Calculated properties

Formula  Space group  System  Theory  Remark  Result
surface obtained from the bare (111) face of bixbyite-structured In2O3 by exchanging 6.8 O per nm² for 2 F apiece  -  reaction O(surface) + F2(g) → 2 F(surface) + 1/2 O2(g), 1.78 nm² cell  r²SCAN+rVV10  not checked against measurements; a rebuilt layer, which a real surface needn't reach  cumulative average reaction energy up to this coverage, starting from zero -4.85 eV
RhI(CO)3 → Rh(CO)3 + I (gas phase)  -  -  CCSD(T)//ωB97X-D3(BJ)  not checked against measurements  bond dissociation energy at 0 K 2.76 eV
*Al(CH3CH(CH2)CH3)2 + *NiCl2 → *Al(CH3CH(CH2)CH3)2Cl + *NiCl step over the Al–Ni-terminated NiAl (110) facet  -  -  r²SCAN+rVV10//rev-vdW-DF2  this method puts whole depositions too far uphill  reaction energy with each species adsorbed separately 0.04 eV
diamond cubic elemental silicon  Fd-3m  F interstitial adjacent to a substitutional Au impurity (F_i–Au_Si), charge +1, spin 1/2, about Cs symmetry, nucleus: Si with 4 Si at 2.35 to 2.36 Å, 3.69 Å from the atom with the most spin, mean of 2 alike  HSE06  -  N↑ − N↓ in the atom's Voronoi cell 0.022 electrons; atomic s spin population ρs (PAW sphere) 0.002 electrons; local p-channel spin population (PAW-sphere projection) 0.008 electrons; d-projected spin magnetization within the atom's PAW sphere 0.001 electrons